When MnSnI4 (C2/m) is calculated with r2SCAN+U+rVV10, the mean Bader charge on manganese atoms is 1.22 e, the mean Bader charge on tin atoms is 0.96 e and the mean Bader charge on iodine atoms is -0.55 e.